Relaxed structures from a DFT study of these cases:
- an O vacancy with added F near the interface of monoclinic HfO2(001) on amorphous SiO2
- an O vacancy near the interface of monoclinic HfO2(001) on amorphous SiO2

They can include metastable forms and reference structures, such as a clean host or a free molecule. Learned potentials proposed many of the starting structures, and made any amorphous part.

A periodic cell (FHf50O177Si39, charge -1), relaxed in HSE06:
267
Lattice="11.4649 0 0 0.1224 11.5557 0 0 0 26.6217" pbc="T T T"
O 0.527 4.084 0.048
O 10.494 1.824 0.092
O 2.877 8.651 0.076
O 7.942 8.85 0.117
O 3.455 11.325 0.087
O 1.193 6.73 0.215
O 6.132 4.162 0.293
O 2.774 2.3 0.505
O 0.588 9.3 0.508
O 7.462 0.25 0.645
O 9.64 5.288 0.55
Hf 5.685 11.419 0.686
O 5.46 7.019 0.769
Hf 3.547 6.791 0.933
Hf 9.992 9.029 0.975
Hf 0.777 2.245 1.217
Hf 7.729 4.508 1.24
Hf 9.12 0.816 1.422
Hf 4.712 3.205 1.387
Hf 2.401 10.108 1.547
Hf 0.126 5.6 1.594
O 3.594 4.914 1.736
Hf 6.819 8.007 1.693
O 1.183 0.326 1.764
O 8.29 2.704 1.794
O 5.836 9.739 1.874
O 10.616 7.365 1.998
O 5.466 1.464 2.355
O 10.117 10.708 2.385
O 0.902 3.789 2.536
O 7.742 6.18 2.468
O 3.279 8.371 2.554
O 10.813 1.768 2.73
O 8.61 8.689 2.734
O 6.285 4.043 2.81
O 1.669 6.29 2.821
O 3.849 10.982 2.769
O 3.544 2.878 3.222
O 8.169 0.6 3.323
O 10.357 5.16 3.265
O 1.247 9.763 3.264
O 5.896 7.612 3.506
Hf 0.206 0.02 3.648
Hf 7.136 2.326 3.695
Hf 2.612 4.641 3.693
Hf 9.493 6.995 3.726
Hf 4.824 9.373 3.747
Hf 3.962 1.071 4.029
Hf 1.762 7.955 4.132
Hf 8.648 10.318 4.119
Hf 10.85 3.375 4.164
Hf 6.315 5.706 4.184
O 1.92 0.824 4.389
O 6.634 10.087 4.436
O 8.841 3.126 4.459
O 4.312 5.432 4.455
O 11.216 7.618 4.55
O 5.857 1.341 5.03
O 10.535 10.594 5.04
O 1.303 3.677 5.09
O 8.219 5.959 5.125
O 3.633 8.289 5.15
O 11.138 1.5 5.324
O 4.356 10.76 5.331
O 6.588 3.805 5.363
O 2.059 6.117 5.401
O 8.947 8.409 5.395
O 3.58 2.059 5.888
O 1.348 8.995 5.917
O 10.494 4.343 6.009
O 8.274 11.227 5.99
O 5.958 6.582 6.061
Hf 1.58 1.771 6.277
Hf 6.255 10.982 6.307
Hf 8.464 4.081 6.354
Hf 3.922 6.381 6.367
Hf 10.841 8.661 6.354
Hf 9.885 0.471 6.704
Hf 5.302 2.775 6.714
Hf 3.082 9.709 6.745
Hf 0.765 5.118 6.788
Hf 7.694 7.363 6.819
O 8.803 2.191 6.989
O 6.646 9.106 7.043
O 2.086 11.481 7.023
O 4.322 4.545 7.106
O 11.243 6.875 7.181
O 6.19 1.075 7.653
O 1.621 3.372 7.697
O 3.977 7.991 7.745
O 10.845 10.316 7.651
O 8.569 5.664 7.785
O 0.065 1.331 7.931
O 4.764 10.555 7.91
O 6.952 3.671 7.97
O 2.452 5.948 8.01
O 9.338 8.222 8.111
O 4.255 2.465 8.52
O 2.005 9.363 8.498
O 8.926 0.222 8.609
O 11.305 4.85 8.669
O 6.655 7.061 8.692
Hf 7.889 1.966 8.91
Hf 5.635 8.825 8.918
Hf 1.047 11.163 8.896
Hf 3.279 4.222 8.964
Hf 10.224 6.532 9.1
Hf 4.709 0.646 9.304
Hf 0.116 2.938 9.335
Hf 9.344 9.942 9.348
O 9.553 3.012 9.424
Hf 7.025 5.202 9.447
Hf 2.506 7.591 9.409
O 2.673 0.319 9.618
O 7.356 9.649 9.575
O 5.003 4.94 9.842
O 0.522 7.249 9.804
O 6.609 0.898 10.231
O 11.245 10.121 10.229
O 2.006 3.2 10.305
O 8.857 5.488 10.44
O 4.429 7.745 10.371
O 7.286 3.351 10.543
O 5.1 10.256 10.477
O 0.385 1.001 10.567
O 2.723 5.651 10.654
O 9.781 7.763 10.954
O 4.308 1.625 11.063
O 2.144 8.842 11.054
O 11.221 3.842 11.244
O 8.934 10.708 11.223
F 9.375 1.607 11.294
Hf 2.292 1.199 11.492
Hf 9.187 3.678 11.54
O 6.618 6.01 11.553
Hf 0.209 8.442 11.571
Hf 6.977 10.392 11.556
Hf 4.597 5.919 11.656
Hf 6.164 2.167 11.892
Hf 3.896 9.464 11.933
Hf 1.515 4.518 12.037
Hf 10.612 11.537 12.037
O 7.284 8.57 12.13
Hf 8.309 6.94 12.26
O 2.985 11.12 12.29
O 4.978 3.896 12.547
O 1.161 7.017 12.736
O 6.659 0.448 12.829
O 2.529 2.85 12.826
O 10.951 9.765 12.802
O 3.851 7.635 12.924
O 7.857 2.761 12.977
O 9.513 5.165 13.011
O 5.396 10.19 13.15
O 0.653 0.632 13.183
O 3.093 5.402 13.234
O 4.808 1.648 13.611
Si 3.975 3.066 13.56
Si 2.54 6.894 13.589
O 10.152 2.866 13.772
O 0.544 4.679 13.752
Si 8.894 1.734 13.943
Si 5.397 0.053 14.055
Si 10.491 4.413 14.138
O 8.372 7.11 14.258
O 1.683 9.822 14.288
Si 0.965 11.305 14.518
O 4.234 11.199 15.018
O 3.782 3.518 15.06
O 2.365 7.413 15.112
O 6.42 0.264 15.316
O 11.003 11.037 15.255
O 8.309 1.974 15.506
O 1.773 0.465 15.641
Si 1.802 8.854 15.598
O 10.288 4.661 15.719
O 9.221 9.09 15.707
Si 8.489 7.642 15.753
Si 6.961 1.455 16.24
O 0.325 8.72 16.228
Si 10.568 9.799 16.195
Si 3.199 11.206 16.2
O 5.907 2.707 16.419
Si 4.541 3.57 16.473
O 7.04 7.778 16.451
O 2.775 9.67 16.602
O 4.746 5.152 16.73
O 9.292 6.711 16.831
Si 10.344 5.523 17.078
O 0.336 6.169 17.386
O 3.577 0.391 17.543
O 3.488 3.027 17.57
O 4.767 7.687 17.606
O 7.176 0.837 17.735
O 10.338 10.37 17.666
Si 6.275 8.283 17.764
O 6.47 9.872 17.843
Si 4.316 6.158 17.916
O 2.757 6.112 18.268
Si 3.122 1.691 18.384
O 10.041 4.612 18.414
O 1.547 1.613 18.726
Si 1.238 6.343 18.715
Si 7.053 11.114 18.7
O 5.158 5.624 19.19
O 6.795 7.682 19.199
Si 10.067 10.68 19.204
O 1.106 7.786 19.42
O 8.47 10.784 19.434
O 10.722 0.48 19.578
O 3.987 1.734 19.737
Si 10.815 4.391 19.843
O 0.716 5.261 19.8
O 5.928 11.345 19.837
Si 0.474 1.466 19.931
Si 6.261 6.415 20.046
O 10.706 9.503 20.116
O 11.235 2.882 20.169
O 7.5 5.453 20.374
Si 0.703 8.912 20.482
O 1.859 10.064 20.451
Si 4.849 0.759 20.681
O 9.89 4.838 21.096
O 1.274 0.941 21.255
O 5.508 6.787 21.448
O 5.886 1.677 21.511
Si 8.391 4.995 21.636
Si 2.265 11.159 21.591
O 3.863 11.481 21.56
O 5.255 4.169 21.966
O 0.622 8.39 22.025
O 7.776 3.575 22.192
Si 6.271 2.973 22.37
Si 5.055 5.676 22.534
O 8.323 6.173 22.768
O 1.781 10.514 23.018
O 3.558 5.806 23.069
Si 0.776 9.263 23.381
O 5.997 5.819 23.843
O 6.05 2.462 23.9
O 10.806 9.787 23.893
Si 7.381 6.59 24.034
O 10.158 0.673 24.311
O 7.098 8.151 24.288
O 11.258 2.968 24.414
O 1.691 4.72 24.355
Si 3.216 5.184 24.536
O 8.31 10.372 24.47
O 3.525 1.424 24.584
O 1.323 8.35 24.594
O 10.672 5.469 24.768
Si 9.841 10.729 24.767
Si 4.795 2.429 24.894
O 4.116 3.882 24.905
Si 0.326 4.354 25.063
Si 11.101 1.593 25.199
Si 7.287 9.417 25.299
O 8.114 6.013 25.367
O 1.133 1.058 25.668
O 3.466 6.228 25.684
O 5.968 10.227 25.706
Si 9.671 6.197 25.8
Si 2.763 1.092 25.979
O 10.131 7.703 26.012
Si 1.38 8.207 26.194
O 5.2 1.835 26.365
O 9.995 10.735 26.382
